Crystal  Case  Functional  Remark  Formation energy ΔE$_{f}$ with respect to solid ruthenium and gaseous CH$_{4}$, H$_{2}$O and H$_{2}$ [eV]
Ru(CO) on Al-terminated RuAl(100) with 16.7 O atoms per nm² preadsorbed  simulation cell of 1.07 nm² in the surface plane  r²SCAN+rVV10//rev-vdW-DF2  the same calculation in rev-vdW-DF2 missed its lab check on clean surfaces; the surface itself rearranges; the layer rearranges into a lower form than its reference; the layer has a lower arrangement that the search missed  3.10